DFT results

compound	case	method	remark	r(C-H) [angstrom]	r(C-Si) [angstrom]	z − z(top heavy atom of the adsorbate-free surface) [angstrom]
α-cristobalite SiO2(101) surface with 4.9 single silanol groups per nm²	C atom (in C2H7OSi; bonded to 3 H and Si; one of 2 alike) of the adsorbed product of the step O-SiMe2(NMe2)* + H2O → O-SiMe2(OH)* + HNMe2 (earlier: SiMe2(NMe2)2 binds at O-H and loses NMe2 as HNMe2), coverage = 0.61/nm2	r2SCAN+rVV10	the product may have lower forms	1.09	1.85	2.4